1. orthorhombic TiVIr2O8 in Immm: SevenNet-0 (machine-learned potential) atomic volume 10.8 Å3/atom
2. monoclinic AuAgSe4 in P2/c: PBEsol formation enthalpy -0.07 eV per atom